DFT results

Calculations on Li2CuTeS3I in Cm (+2% biaxial strain in the (010) plane) with PBE yield a hole conductivity effective mass (directional harmonic mean) of 0.746 m_0 and a strain-induced change in total energy of 2.513 meV/atom.